crystal; symmetry; functional; remark; result
Y3Mg3PtCuGa; P-6; r²SCAN; metallic, and in good metals electrons carry most of the heat; "K/μ 2.48; longitudinal sound velocity 4.36 km s⁻¹; transverse wave speed cT 2.23 km s⁻¹; average sound velocity 2.50 km s⁻¹; Debye temperature 266 K; minimum lattice thermal conductivity κ_min 0.63 W/(m K)"
tetragonal Zr2SnSb2; P4/mbm; r²SCAN; -; "real part of the dielectric function at 633 nm 5.7; imaginary part of the dielectric function at 633 nm 21"
cubic Sr2RhHfO6; Fm-3m; r²SCAN; -; bulk elastic modulus 182 GPa
RhGe2; I4/mcm; r²SCAN; -; "reflectance at 450 nm 47 %; reflectance at 550 nm 51 %; reflectance at 633 nm 56 %; reflectance at 650 nm 57 %"
trigonal BaLaPt2Zn2; P-3m1; r²SCAN; -; density of states at the Fermi level with spin-orbit coupling 0.67 per eV per atom
Sc2Ti4Al3C3; C2/c; r²SCAN; -; "G-modulus 100 GPa; Young's modulus 238 GPa; Poisson ratio 0.19; density ρ 3.74 g/cm^3; modulus of hydrostatic compression 127 GPa; Ranganathan–Ostoja-Starzewski anisotropy index 0.09"
tetragonal Ca4In3Sn; P4/mmm; r²SCAN; -; "reflectance at 450 nm 53 %; reflectance at 550 nm 58 %; reflectance at 633 nm 70 %; reflectance at 650 nm 71 %"
trigonal Sr3Ta2MoO9; P-3m1; r²SCAN+U; -; "bare plasma frequency ωpl 2.56 eV; square root of the mean-square Fermi velocity 5.23 ×10⁵ m/s; figure of merit ρ0λ 41.3 ×10⁻¹⁶ Ω m²; smallest principal plasma frequency 2.28 eV; largest principal value of ωp 2.68 eV; product of bulk resistivity and mean free path (ρ0λ) along the optimal axis 38.6 ×10⁻¹⁶ Ω m²"
orthorhombic CuAg14Ge; Amm2; r²SCAN; -; enthalpy of formation 0.1 eV per atom
rhombohedral LaCo2Zn; R3m; r²SCAN; -; "magnitude of e²qQ/h at the Zn site 17.0 MHz; highest Zn NQR frequency 5.10 MHz"
monoclinic La8Ga2Bi; C2/m; r²SCAN; -; volume per atom 32 Å³ per atom
triclinic C11H13ON4Cl; P1; r²SCAN+rVV10; -; "mean Bader atomic volume of carbon 9.3 Å3; mean Bader atomic volume of hydrogen 5.8 Å3; mean Bader atomic volume of oxygen 16.0 Å3; mean Bader atomic volume of nitrogen 12.3 Å3; mean Bader atomic volume of chlorine 31.2 Å3"
rhombohedral SrCuGaAl; R3m; r²SCAN; -; volume per atom 22 Å³ per atom
triclinic Cs2Li2SiO4; P-1; r²SCAN; -; "elastic constant C11 102 GPa; elastic constant C12 25.8 GPa; elastic constant C13 34.8 GPa; elastic constant C22 96.8 GPa; elastic constant C23 29.4 GPa; elastic constant C33 46.8 GPa"
orthorhombic ordered RbI0.25Br0.75; Cmmm; r²SCAN+rVV10; -; "per-atom electron population of the occupied Rb(4p) states 6.0; occupied Rb 4p band center relative to the valence band maximum -9.17 eV; per-atom electron population of the occupied I(5p) states 5.7; occupied I 5p band center relative to the valence band maximum -0.33 eV; per-atom electron population of the occupied Br(4p) states 5.8; occupied Br 4p band center relative to the valence band maximum -0.80 eV"
orthorhombic Ta6RhIr5; Immm; r²SCAN; -; "nearest-neighbour bond length d(Ta–Ir) 2.78 Å; nearest-neighbour bond length d(Ta–Rh) 2.79 Å"
Mg4AuSn; R-3m; r²SCAN; -; "interband contribution to ε2 at 0.5 eV 36; interband contribution to ε2 at 0.75 eV 65; interband contribution to ε2 at 1 eV 31; interband contribution to ε2 at 1.25 eV 16; interband contribution to ε2 at 1.5 eV 11; interband contribution to ε2 at 2 eV 6.6"
monoclinic KHSO5·H2O; C2/c; r²SCAN+rVV10; -; "energy above hull (E_hull) 96 meV per atom; atomization energy per atom 3.84 eV per atom; density ρ 2.25 g/cm^3"
tetragonal K2HfI2Br4; I4/mmm; r²SCAN+rVV10; -; "per-atom electron population of the occupied K(3p) states 6.0; occupied K 3p band center relative to the valence band maximum -12.92 eV; per-atom electron population of the occupied Hf(5d) states 2.6; per-atom electron population of the occupied I(5p) states 5.4; occupied I 5p band center relative to the valence band maximum -1.23 eV; per-atom electron population of the occupied Br(4p) states 5.4"
Sc4Mg3Co; P4/mmm; r²SCAN; -; electronic density of states at the Fermi level N(EF) 0.57 per eV per atom
orthorhombic Th3B2N3; Cmmm; r²SCAN; -; volume per atom 14 Å³ per atom
orthorhombic Y5CoSb2; Pnma; r²SCAN+rVV10; -; "maximum spin moment within an atomic sphere 1.08 Bohr magnetons; E(best non-AM order) − E(best AM order) -23 meV per magnetic atom"
monoclinic Nb3WSe8; Cm; r²SCAN+rVV10; -; "per-atom electron population of the occupied Nb(4d) states 4.1; per-atom electron population of the occupied W(5d) states 4.9; normalized first moment of the occupied W 5d projected density of states about EF -2.80 eV; per-atom electron population of the occupied Se(4p) states 4.3; normalized first moment of the occupied Se 4p projected density of states about EF -3.01 eV"
monoclinic KC3O4N3; C2/m; r²SCAN; -; "per-atom electron population of the occupied K(3p) states 6.0; occupied K 3p band center relative to the valence band maximum -12.28 eV; per-atom electron population of the occupied C(2p) states 2.4; occupied C 2p band center relative to the valence band maximum -5.62 eV; per-atom electron population of the occupied O(2p) states 4.4; occupied O 2p band center relative to the valence band maximum -4.05 eV"
CaPu2Br6; C2/m; r²SCAN+rVV10; -; "per-atom electron population of the occupied Pu(6d) states 1.2; occupied Pu 6d band center relative to the valence band maximum -5.62 eV; per-atom electron population of the occupied Pu(5f) states 5.9; occupied Pu 5f band center relative to the valence band maximum -0.49 eV; per-atom electron population of the occupied Br(4p) states 5.4; occupied Br 4p band center relative to the valence band maximum -5.41 eV"
CoSn4; P3121; r²SCAN; -; "real part of the dielectric function at 633 nm 5.4; imaginary part of the dielectric function at 633 nm 45"
VMnAlC; P-3m1; r²SCAN; -; "Bader partial charge averaged over V sites 1.02 e; Bader partial charge averaged over Mn sites 0.53 e; Bader partial charge averaged over Al sites 0.00 e; Bader partial charge averaged over C sites -1.56 e"
Ti4PN3; P63/mmc; r²SCAN; metallic, and in good metals electrons carry most of the heat; "K/μ 1.46; longitudinal sound velocity 9.62 km s⁻¹; transverse wave speed cT 5.76 km s⁻¹; average sound velocity 6.37 km s⁻¹; Debye temperature 860 K; minimum lattice thermal conductivity κ_min 2.4 W/(m K)"
Ni14AlAs; P4/mmm; r²SCAN; -; "Ni 3d projected DOS at the Fermi level (states/eV per Ni atom) 1.25; Al 3p projected DOS at the Fermi level (states/eV per Al atom) 0.18; As 4s projected DOS at the Fermi level (states/eV per As atom) 0.064; As 4p projected DOS at the Fermi level (states/eV per As atom) 0.24"
hexagonal Ag6AuIn; P-6m2; r²SCAN; -; "G-modulus 30.0 GPa; Young's modulus 82.2 GPa; Poisson ratio 0.37; density ρ 11.2 g/cm^3; modulus of hydrostatic compression 104 GPa; Ranganathan–Ostoja-Starzewski anisotropy index 0.26"
monoclinic Na3AlSe3; P21/c; r²SCAN+rVV10; -; enthalpy of formation -1.3 eV per atom
TbAu2Al2; P4/nmm; r²SCAN; -; "wavelength of the dip in R(λ) 410 nm; reflectivity at the bottom of the spectral dip 39 %"